With DFT-r2SCAN, we obtain for V in the symmetric tilt Σ3(111)/[1-10] GB of fcc Cu (energetically preferred site, 0.66 nm² of boundary area per solute atom) a shortest V-Cu distance from the solute of 2.56 Å, a Bader charge of the V solute of 1.02 e, a Hirshfeld magnetic moment of the V solute of 2.01 μB and a Voronoi volume of the V solute of 11.9 Å³.